DFT results

Crystal; Space group; Theory; Result; observed
trigonal Se; P3221, No. 154; HSE; calculated bandgap energy 1.93 eV; Se (gray, helical chains, P3121): band gap 1.84 eV
Cu2Sb-type MnAlGe; P4/nmm; r²SCAN; "average QTAIM charge of Mn -0.03 e; average QTAIM charge of Al 1.53 e; average QTAIM charge of Ge -1.50 e"; -
rhombohedral Ir3 Lu1 O12 Ra4; R-3m, No. 166; r²SCAN; "per-atom electron population of the occupied Lu(5d) states 1.4; EF-referenced center of mass of the occupied Lu 5d partial DOS -4.05 eV; per-atom electron population of the occupied Lu(4f) states 14; EF-referenced center of mass of the occupied Lu 4f partial DOS -3.08 eV; per-atom electron population of the occupied Ir(5d) states 6.6; EF-referenced center of mass of the occupied Ir 5d partial DOS -4.16 eV"; -
tetragonal Am2 Cs2 O7 Ra1; I4/mmm, No. 139; HSE; calculated Eg^dir 2.77 eV; -